Computed values

Cs2Na2OIBr in I4mm, No. 107 was studied in HSE06 hybrid DFT, where its E_f equals -1.46 eV per atom.
Within r2SCAN meta-GGA, MgBeHg2Te4 in I-42m, No. 121 (remark: without LO-TO splitting) is found to have a highest Γ-point phonon frequency of 400 cm-1.
Within DFT (PBEsol), MgPb2S2Se in I4/mmm, No. 139 is found to have a lattice parameter a of 4.095 angstrom, a cell length c of 17.24 angstrom, a mass per unit volume of 6.684 g/cc, a mean nearest-neighbor separation of 2.719 angstrom, a shortest Mg–neighbor distance in the first coordination shell of 2.571 angstrom and a longest Mg bond length in the first coordination shell of 2.896 angstrom.
Ba2Sn in I4/mmm, No. 139 was studied in HSE06 hybrid DFT (remark: doubtful: it relaxed to a cell whose proportions differ from the given one's by over 8%), where its theoretical band gap equals 0.00 eV.
Within SevenNet-l3i5 (machine-learned potential), BaCaN4 in C2, No. 5 is found to have a maximum zone-centre vibrational frequency of the computational cell of 1657 cm-1.
Mg2Zn2SSe3 in P3m1, No. 156 (+1% uniaxial strain along [11-20]) was studied in HSE06 hybrid DFT, where its theoretical band gap equals 2.65 eV.
RbAu2PS4 in I222, No. 23 (on the lattice of RbAu2PSe4) was studied in DFT (PBEsol), where its softest optical mode frequency at q = 0 (negative if unstable) equals 18.75 cm-1.
Within DFT (PBEsol), Ba2InO3F in P4/nmm, No. 129 (+1% biaxial strain in the (001) plane) is found to have a V/N of 17.2 Å³ per atom.
Na3As-type sodium phosphide was studied in DFT (PBEsol), where its theoretical lowest direct band-gap energy E_dir equals 0.427 eV.
sodium ozonide (NaO3) in P21, No. 4 was studied in DFT (PBEsol) (remark: without LO-TO splitting), where its highest Γ-point phonon frequency equals 1066 cm-1.
Ti6InGaN2 in Fm-3m, No. 225 was studied in PET-OMAD-S (machine-learned potential), where its E_f equals -1.04 eV per atom.
La2PtO2 in I4/mmm, No. 139 was studied in WC, where its theoretical band gap equals 1.19 eV.